We ran transition-state theory on rev-vdW-DF2//r²SCAN+rVV10 on the reaction O-H* + Hf(NEtMe)4 → O-Hf(NEtMe)3* + HNEtMe (with further changes of bonds; Hf(NEtMe)4 = tetrakis(ethylmethylamido)hafnium) on amorphous SiO2 with 4.1 OH per nm² (1.45 nm² cell, gas at 10 Pa) (remark: not checked against measurements; an upper limit; one patch of a glass that a learned potential made; other bonds change too; the slab has a lower form) and found that its Arrhenius activation energy for desorption of the gaseous product at 250 °C is 1.09 eV and its common logarithm of k_des in s⁻¹ for the volatile product at 250 °C is 7.5.